Formula; Case; Functional; Remark; ΔG‡ component at 25 °C from the electronic energy in vacuum [kJ mol⁻¹]; Implicit-solvent correction to the activation free energy at 25 °C [kJ mol⁻¹]; Zero-point component ΔE_ZPE of the Gibbs activation energy at 25 °C [kJ mol⁻¹]; Thermal enthalpy component of the free energy barrier at 25 °C [kJ mol⁻¹]; -TΔS term in the Gibbs free energy barrier at 25 °C [kJ mol⁻¹]
the aqueous oxidation of the Ge-H bond of Ge(GeH3)2(OH)-H (a cluster model of germanium) by HO2⁻; 3 further explicit waters, etchant at 1 mol/L, one-step oxidation; ωB97M-V/SMD//B3LYP-D4; "this method missed its lab check; B3LYP-D4 and ωB97M-V disagree, so the saddle may be misplaced; probably too high, as this functional overestimates saddles with a long O-O bond; ωB97M-V's barriers for Ge and SiGe are far above those from measured etch rates"; 37.9; 43.5; -3.7; 2.3; 48.9
Si wet-etch reaction in which two HF molecules cleave the Si-Si bond of the model cluster SiH(SiH3)2-SiH3 in water; explicit solvation by 3 extra waters, 1 molar etchant in preassociated form, associative channel; ωB97M-V/SMD//B3LYP-D4; this method missed its lab check; 161.9; -77.8; -1.9; 1.5; 49.2
Ti-O bond breaking by acid hydrolysis (H3O⁺, aqueous) in the Ti(OH)2F-OTi(OH)3 cluster model of TiO2; 3 additional explicit water molecules, 1 M etchant, hydrolysis; ωB97M-V/SMD//B3LYP-D4; "this method missed its lab check; the metal has fewer neighbors than in many solids, so may react far more easily than its film; the metal may hold too few waters; ωB97M-V's barriers on metals are below measured ones; forms with a further bridge, which can be much lower, were left out"; -92.6; 49.0; 13.1; -7.1; 70.5
aqueous oxidation of the Si-Si bond of SiH-Si under the dimer of a nine-atom cage cut from Si(100) and capped with H (a cluster model of silicon) by HO2⁻; extra explicit H2O: 3, etchant: 1 mol/L, reaction type: multistep oxidation; ωB97M-V/SMD//B3LYP-D4; this method missed its lab check; -100.1; 90.2; 3.5; 2.9; 49.0